DFT results

- P63/mmc Tc(10-11) on Pnma YF3(010): r²SCAN+rVV10 shortest distance across 2.21 Å, interface dipole 1.02 eV
- Na2O (111) covered by Ag (111): r²SCAN+rVV10 (remark: this method failed a lab check: a work of adhesion's change between two substrates) work of separation 0.51 J/m², work of adhesion (at most twice the metal's surface energy) 0.51 J/m², contact angle 126 degrees
- Rb2TeCl6 (110)/P2O5 (100) heterojunction: r²SCAN+rVV10 with HSE06 band edges valence offset (film less substrate) 3.86 eV, conduction offset (film less substrate) -0.68 eV
- LaOs2 on β-Ga2O3(100): r²SCAN with HSE06 band edges (remark: this method failed its lab check) electron barrier 0.19 eV, hole barrier 4.00 eV
- ZnGeAs2 (100)/GaAs (100) heterojunction, fit 2: HSE06 (remark: not checked against measurements) valence offset (film less substrate) 0.10 eV, conduction offset (film less substrate) -0.19 eV
- junction between Ge and Si1−xGex (x = 0.59375) on Si0.34375Ge0.65625(001): HSE06+SOC electron barrier from the first layer into the second -0.180 eV, hole barrier from the first layer into the second 0.397 eV, theoretical first layer's gap 0.697 eV, theoretical second layer's gap 0.914 eV
- Hg0.125Zn0.875S0.6875Te0.3125/Zn0.9375Cd0.0625Se on GaAs(110): HSE06+SOC electron barrier from the first layer into the second 0.119 eV, hole barrier from the first layer into the second 0.338 eV, theoretical first layer's gap 1.778 eV, theoretical second layer's gap 2.234 eV
- Nb5Si3/Si (111), with Mg segregated at the interface: r2SCAN interface energy 1.12 J/m²